Calculated properties

formula, space group, case, theory, result
Cd2SeTe, P-4m2, (110) face, r2SCAN+rVV10, specific surface energy 0.47 J m⁻²
calcite-type BO3Sc, -, -, r2SCAN0, optical permittivity ε_opt 3.26; lowest zone-center optical phonon frequency 199 cm^-1; highest zone-centre phonon wavenumber with the longitudinal-optical (LO) correction 1434 cm^-1